Calculated properties

* diamond cubic silicon (Fd-3m, no. 227), Mg_Si defect, charge 0, spin 1, about C3v symmetry, nucleus: Si with 3 Si at 2.33 Å and 1 Mg at 2.49 Å, 4.18 Å from the atom with the most spin: DD-PBE0 on HSE06 geometries (remark: rough, as it's sensitive to the k-mesh; the isotropic part lacks core polarization) isotropic ²⁹Si hyperfine coupling a 5.28 MHz, axial ²⁹Si hyperfine coupling b (A∥ = a + 2b) 0.38 MHz